According to B3LYP-D4/C-PCM, the first transition state in the aqueous cleavage of the Si-P bond of SiH2(OH)-PH2 (a cluster model of phosphorus-doped silicon) by HF with H3O⁺ (3 further explicit waters, etchant at 1 mol/L, its parts already together, associative path; at this point: Si-F forms and 2 H transfers) has a length of the Si–P bond to the leaving group of 2.272 Å, an imag. freq. (abs. value) of 191 cm⁻¹, a length of the partially formed Si-F bond of 2.135 Å and an attack angle relative to the bond to the leaving group of 83 °.

According to LAK on r2SCAN geometries, a Ga atom (bonded to 5 O at 1.86 to 2.04 Å) in amorphous multicomponent oxide with In, Ga and Zn cations in a mole ratio of 3:2:1 (quenched structure 7, no defects) (remark: such values missed their lab check; a learned potential made the glass) has a nuclear quadrupole coupling constant C_Q of ⁷¹Ga of 11.8 MHz.